Calculated properties

| Crystal | Space group | System | Method | Surface energy σ [J m⁻²] |
|---|---|---|---|---|
| rhombohedral Li2RhPtGa4(10-10) slab | R-3m | 5.0 Å thin film | PET-MAD-S 1.6 (machine-learned potential) | 1.1 |